Crystal, System, Method, Shortest Al–Ir bond length between adsorbate and surface [Å], Shortest bond from adsorbate Al to surface Al [Å], Adsorbate Al–C bond length [Å], Longest C-H bond length in the adsorbate [Å]
Al(CH3)2 on Al/Ir-terminated IrAl(110) with 2.9 preadsorbed CH2CHCH2 per nm², 1.02 nm² cell, rev-vdW-DF2, 2.62, 2.99, 2.00, 1.11